Q: What does r²SCAN-D4/SMD//B3LYP-D4 with 12 explicit outer waters give for the aqueous equilibrium [Bi(NO3)(H2O)7]²⁺ + NO3⁻ ⇌ [Bi(NO3)2(H2O)4]⁺ + 3 H2O (ligand, in any protonation state: nitrate) (remark: the same calculation in ωB97M-V/SMD missed its lab check; the method's mean absolute error on like measurements is 2.9 log units; a species often fell apart among outer waters; a structure keeps a stray imaginary mode)?
A: The log10 of the binding constant at 25 °C is 3.2.

Q: What does r²SCAN-D4/SMD//B3LYP-D4 give for the oxidation of the Ge-Ge bond in the GeH(OH)$_{2}$-GeH$_{3}$ cluster (a model for germanium) by H$_{2}$O$_{2}$ in the presence of HCl in aqueous medium (multi-step oxidation pathway, 3 extra explicit waters, 1 mol L⁻¹ pre-associated etchant) (remark: this method missed its lab check; B3LYP-D4 and ωB97M-V disagree, so the saddle may be misplaced; ωB97M-V's barriers for Ge and SiGe are far above those from measured etch rates)?
A: The Gibbs energy barrier at 25 °C (largest rise from the reactants or any minimum reached first) is 73.2 kJ/mol and the log10 of the Eyring rate per bond in s⁻¹ (25 °C, 1 mol/L of preassociated etchant) is 0.0.

Q: What does optB86b-vdW on r²SCAN geometries give for Ag$_\text{Mo}$ in Mo$_{3}$Si (space group Pm$\bar{3}$n) (chemical-potential range limited by precipitation of the pure elements or by vacancies forming spontaneously, without other compounds as competing phases) (remark: not checked against measurements)?
A: The solution energy (Mo-rich, Ag from bulk Ag) is 2.98 eV and the solution energy (Si-rich, Ag from bulk Ag) is 2.57 eV.

Q: What does r²SCAN molecular dynamics give for the recoil ejection of O from the surface of monoclinic HfO$_{2}$(001) after fluorination, with 7.6 bridging F per nm² (13.11 eV recoil of an O lying 0.21 Å below the topmost atom (2 O-Hf bonds to the surface) at 25° to the outward normal, random open azimuth, 1.06 nm² supercell, 0 K, one trajectory)?
A: The magnetic moment within the O's atomic spheres (at 5.13 fs) is 0.00 μB, the magnetic moment within the O's atomic spheres (at 10.07 fs) is 0.00 μB, the magnetic moment within the O's atomic spheres (at 16.87 fs) is 0.72 μB, the magnetic moment within the O's atomic spheres (at 25.85 fs) is 1.01 μB, the magnetic moment within the O's atomic spheres (at 37.25 fs) is 1.14 μB and the magnetic moment within the O's atomic spheres (at 51.47 fs) is 1.27 μB.

Task: estimate the r²SCAN+rVV10 result for Si_Mo with an adjacent S vacancy in freestanding single-layer 2H-MoS$_{2}$ (remark: not checked against measurements).
Answer: formation energy when neutral (from diamond-structure Si, bcc Mo and α-S) 5.21 eV

Q: What does r²SCAN+rVV10 give for polar orthorhombic (Pca21) ZrO2 with Se on 3.12% of the anion sites (stress-free, Zr32O62Se2 cell, uniform polarization reversal with the polar and spacer layers swapping roles) (remark: not checked against measurements)?
A: The switching barrier is 91.2 meV per formula unit, the energy of the reversed state relative to the start, with the dopants left in place is 46.3 meV per formula unit and the spontaneous polarization (half the charge switched along c) is 57.9 μC/cm².

Q: What does r2SCAN meta-GGA give for vacancy-mediated migration of Fe in TaC (space group Fm$\bar{3}$m) (substitutional on the C site, paired with V_C)?
A: The Bader charge of Fe (in the lowest state) is -1.34 e, the magnetic moment of Fe (in the lowest state) is 0 μB, the relaxation volume (in the lowest state) is 6.5 Å³ and the shortest Fe-Ta distance (in the lowest state) is 2.31 Å.

Q: What does r2SCAN meta-GGA give for Zn on Ga's site with added H near the interface of Si3N4 on the polar faces of GaN (3.5 Å deep in GaN, interface 1, Ga-face (0001) GaN/Si$_{3}$N$_{4}$) (remark: one site in one model; shallow levels aren't counted; its depth differs with its charge)?
A: The stable charge across the gap of GaN is 0.00 e.